DFT results

## triclinic iron pyroborate (Fe₂B₂O₅) [P1̄], neutral missing oxygen atom (site 2 of 5), 36-atom cell
PBEsol results
mean outward shift of the defect site's first shell of neighbours: -0.162 Å
largest shift of a host atom: 0.739 Å